DFT results

- am-InGaZnO4, Ga atom (bonded to 4 O; 2.60 Å from the defect) at interstitial H (charge -1; as a hydroxyl; nearest metals Zn at 2.2 Å, Ga at 2.4 Å, Ga at 2.6 Å, In at 2.7 Å and Ga at 3.1 Å): LAK on r2SCAN geometries (remark: such values missed their lab check; a learned potential made the glass; the structure isn't a minimum in HSE06; metals trap two of the electrons, and in HSE06 such forms are almost never as stable as charge +1; includes a lasting rearrangement of the glass) quadrupole interaction constant C_Q of the ⁷¹Ga nucleus -10.8 MHz